First-principles data

DFT-r2SCAN gives Y₄Ir₃Ag (R3̄m, No. 166) a density of states at the Fermi level of 0.47 per eV per atom. DFT-r2SCAN predicts that MgZn₅ (P6/mmm, No. 191) has an interband contribution to ε2 at 3 eV of 15 and an interband contribution to ε2 at 5 eV of 2.2.